{"formula": "O2 adsorbed on Ir(111) with an Cl precoverage of 7.8 nm⁻²", "case": "supercell area of 1.03 nm²", "xc": "RPBE//rev-vdW-DF2", "remark": "the same calculation in rev-vdW-DF2 missed its lab check on clean surfaces; the layer rearranges into a higher form than its reference, and a lower one may exist; the search may have missed a lower arrangement of the layer", "adsorption energy (negative if bound) [eV]": 0.04, "change in adsorption energy from the clean surface (positive if weaker) [eV]": 0.91}
{"formula": "interstitial H in amorphous In-Ga oxide (In:Ga = 2:1)", "case": "180-atom sample no. 5, Fermi level at the conduction band minimum, against ½H2", "xc": "DFT-r2SCAN", "remark": "a learned potential made the glass; the activation energy is too high, to judge by measurements", "lowest formation energy plus long-range migration barrier (charge +1) [eV]": -0.14}
{"formula": "oxygen interstitial close to the amorphous HfO2/amorphous Al2O3 interface", "case": "0.9 Å into the amorphous HfO2 from interface 1, bonded to 1 Hf + 1 O at charge +2, bonded to 2 Al + 1 Hf at charge -2", "xc": "DFT-r2SCAN", "remark": "one site in one model; includes a wider rearrangement of the stack; not converged with the cell's size; the same calculation in HSE06 missed its lab check", "effective correlation energy U (charge +1) [eV]": 0.54}
{"formula": "ZrSi2", "sg": "Cmcm", "case": "Sb on Zr's site, rich limits set by the pure elements or spontaneous vacancies, ignoring other compounds", "xc": "PBEsol on r2SCAN geometries", "remark": "not checked against measurements", "solution energy (Zr-rich, Sb from bulk Sb) [eV]": 5.19, "solution energy (Si-rich, Sb from bulk Sb) [eV]": 2.91}
{"formula": "amorphous In-Zn-O with In:Zn = 1:2", "case": "In atom (bonded to 6 O at 2.12 to 2.30 Å), quenched sample no. 6, free of defects", "xc": "r2SCAN with semicore states", "remark": "such values missed their lab check, which had only other elements; a learned potential made the glass", "quadrupole coupling C_Q of ¹¹⁵In [MHz]": 107}
{"formula": "Pca2₁ Hf0.5Zr0.5O2 with 12.5% Sc on cation sites, compensated by vacancies on 3.12% of O sites", "case": "0% biaxially strained (111) film, disorder represented by a single Hf14Zr14Sc4O62 SQS, concerted polarization flip along the tetragonal pathway", "xc": "DFT-r2SCAN", "remark": "not checked against measurements", "switching barrier [meV per formula unit]": 27.7, "energy of the reversed state relative to the start, with the dopants left in place [meV per formula unit]": 7.0, "spontaneous polarization (half the charge switched along c) [μC/cm²]": 40.6}
{"formula": "gaseous La(vinyl)3", "case": "name: trivinyllanthanum", "xc": "G0W0@ωB97X-D3(BJ)//ωB97X-D3(BJ)", "remark": "not checked against measurements", "binding energy of occupied level 13 (counted from the highest, with levels of like energy grouped) [eV]": 25.8}
{"formula": "amorphous Ga2O3 (a-Ga2O3)", "case": "O atom (bonded to 3 Ga at 1.79 to 1.97 Å), quenched sample no. 8, free of defects", "xc": "r2SCAN with semicore states", "remark": "such values missed their lab check; a learned potential made the glass", "quadrupole coupling C_Q of ¹⁷O [MHz]": 3.12}